crystal & space group & case & theory & remark & E_vac − EF [eV] \\
\hline
(001) Ti3Sc surface & Cmcm, #63 & film thickness 9.3 Å & r2SCAN+rVV10 & - & 4.2 \\
(001) Pd2RhV2 surface & I4/mmm, #139 & film thickness 9.4 Å & r2SCAN+D3(BJ) & - & 4.3 \\
(010) Pd5V surface & Cmmm, #65 & film thickness 17.1 Å & HSE & doubtful & 4.8 \\
SnPd2Pt2 & - & (100)-oriented film, ~9 Å thick ({100} of the parent tetragonal lattice), outermost Pd replaced by Cu & r²SCAN & - & 4.8 \\
(010) TiNiSi-type CoMnGe surface & - & film thickness 5.6 Å & GGA-PBEsol & - & 4.6 \\
Ta2NiS6 & - & neutral Ta vacancy defect (Vac_Ta) in a sheet, simulation box of 27 atoms & LDA & doubtful & 5.4 \\
(110) La5NS4 surface & I4/mmm, #139 & film thickness 8.6 Å & HSE & - & 2.0 \\
(101) WTi4Ge3 surface & I4/mcm, #140 & film thickness 9.0 Å & HSE & - & 4.0 \\
Ni2Si & - & (100)-oriented film, thickness ~8 Å, Co replacing the outermost Ni atoms & GGA-PBEsol & - & 4.8 \\
(111) Sn2Cu surface & Fm-3m, #225 & film thickness 11.1 Å & r2SCAN+SOC & - & 4.2 \\
Mg5Sc4 & I4/mmm & (100) surface, 9.4 Å film & HSE & - & 3.5 \\
(10-10) Sn4InCu2Au surface & P-3m1, #164 & film thickness 11.3 Å & GGA-PBEsol & - & 4.1 \\